First-principles data

PBEsol run on LaAlTaNbO8 (P2) (remark: doubtful: two programs disagree under PBEsol) finished: electron effective mass = 5.46 m₀
r2SCAN run on Mg3SeTe2 (Cc) finished: electron effective mass = 0.20 m₀
r2SCAN+D3(BJ) run on Sn3S5Se (P31m) finished: electron effective mass = 0.42 m₀
r2SCAN run on In5GaAl2As8 (Amm2) finished: electron effective mass = 0.05 m₀
r2SCAN+rVV10 run on TlAsTe2 (R3m) finished: electron effective mass = 0.18 m₀
HSE06 run on MgCd3SeTe3 (Pm) finished: electron effective mass = 0.13 m₀
rVV10 run on Ge2ZrF8 (C2/m), two-dimensional (2D) nanosheet, 2L (remark: doubtful) finished: electron effective mass = 2.15 m₀
r2SCAN run on BeCd4S5 (I-4) finished: electron effective mass = 0.19 m₀
LDA run on cobalt trichloride (C2/m), two-dimensional (2D) nanosheet, 2L (remark: doubtful) finished: electron effective mass = 5.53 m₀
LDA run on Sr2CaGa2P4 (P1) finished: electron effective mass = 0.38 m₀
HSE06 run on Cu2CdSiS4 (I-42m) finished: electron effective mass = 0.23 m₀
PBEsol run on BeTlCl3 (C2/m) finished: electron effective mass = 0.52 m₀
r2SCAN+D3(BJ) run on Al2Se5 (C2/m), two-dimensional (2D) nanosheet, 2L finished: electron effective mass = 0.29 m₀
LDA+SOC run on YSiTe3 (P-31m), sheet, 3 layers finished: electron effective mass = 0.35 m₀
PBEsol run on SnSiO4 (C2221) finished: electron effective mass = 0.54 m₀
rVV10 run on LuSbI6 (C2) finished: electron effective mass = 0.82 m₀
HISS run on cobalt phosphoselenide (P21/c) finished: electron effective mass = 0.66 m₀
HSEsol run on TiPtO4 (I41md) finished: electron effective mass = 0.89 m₀
vdW-DF-cx run on ScInCrWO8 (P3m1) (remark: doubtful) finished: electron effective mass = 2.15 m₀
r2SCAN run on CuAl2Se3I (Cm) finished: electron effective mass = 0.21 m₀
LDA run on Ca4MgTe5 (R-3m) finished: electron effective mass = 0.38 m₀
vdW-DF-cx run on Pb8Se5STe2 (F222) (remark: doubtful) finished: electron effective mass = 0.13 m₀
HISS+SOC run on In5P3Sb2 (C2) finished: electron effective mass = 0.06 m₀
r2SCAN run on AlGaSSe2 (Cc) finished: electron effective mass = 0.25 m₀
PBEsol run on NbCoSi (F-43m) finished: electron effective mass = 0.21 m₀
rVV10 run on WMo2S5Te (Cm), two-dimensional (2D) nanosheet, layer number N = 1 finished: electron effective mass = 0.57 m₀
SOGGA11 run on Cd2ZnHg5S2Te6 (Cm) finished: electron effective mass = 0.07 m₀
rVV10 run on Cd4IBr7 (Pm) (remark: doubtful: it relaxed to a cell whose proportions differ from the given one's by over 8%) finished: electron effective mass = 0.23 m₀
r2SCAN run on Cd2SnSe3S (P1) finished: electron effective mass = 0.16 m₀
LDA run on Mg2Al2Se3Te2 (P-3m1) finished: electron effective mass = 0.32 m₀
r2SCAN+D4 run on In2Al3P2As3 (Imm2) finished: electron effective mass = 0.38 m₀
r2SCAN+rVV10 run on CsIBrF (I4/mmm) finished: electron effective mass = 0.38 m₀